Compound & Space group & Theory & Result & experiment \\
\hline
ScZnAlO4 & R3m & DFT-PBEsol & density 4.233 g/cm³; mean distance to the nearest neighbour 1.968 Å; lattice constant a 3.245 Å; lattice constant c 25.98 Å; mean distance from the Al site to its 6 nearest neighbours 2.069 Å & - \\
In2GaYN4 & Pm & DFT-r2SCAN & density 6.128 g/cm³; mean distance to the nearest neighbour 2.073 Å; lattice constant a 5.521 Å; lattice constant b 3.518 Å; lattice constant c 6.198 Å; β of the conventional cell 90.42 ° & - \\
cubic perovskite yttrium orthoaluminate & - & DFT-PBE & density 5.316 g/cm³; mean distance to the nearest neighbour 2.010 Å; lattice constant a 3.713 Å; mean distance from the Y site to its 12 nearest neighbours 2.626 Å & YAlO3 (perovskite, Pnma): density = 5.35 g/cm³ (from unit-cell volume) \\
molybdenum phosphide & P4/nmm & DFT-PBEsol & density 7.778 g/cm³; mean distance to the nearest neighbour 2.443 Å; lattice constant a 3.134 Å; lattice constant c 5.516 Å; shortest distance from Mo to another atom 2.443 Å & MoP (P-6m2): density = 7.34 g/cm³ \\
TaNb2C3 & P-6m2 & DFT-PBEsol & density 8.632 g/cm³; mean distance to the nearest neighbour 2.129 Å; lattice constant a 3.687 Å; lattice constant c 13.16 Å; mean distance from the C site to its 4 nearest neighbours 2.144 Å & - \\
LaBiAl2O6 & P4/nbm & DFT-PBEsol & density 7.703 g/cm³; mean distance to the nearest neighbour 2.013 Å; lattice constant a 5.317 Å; lattice constant c 7.592 Å & - \\
L12 yttrium trialuminide & - & DFT (LDA) & density 3.835 g/cm³; mean distance to the nearest neighbour 2.963 Å; lattice constant a 4.190 Å; mean distance from the Al site to its 12 nearest neighbours 2.963 Å & YAl3 (hexagonal, high-temperature): density = 3.6 g/cm³ \\
In3BN4 & P3m1 & DFT-PBEsol & density 6.492 g/cm³; mean distance to the nearest neighbour 1.930 Å; lattice constant a 3.331 Å; lattice constant c 10.94 Å; mean distance from the B site to its 4 nearest neighbours 1.859 Å & - \\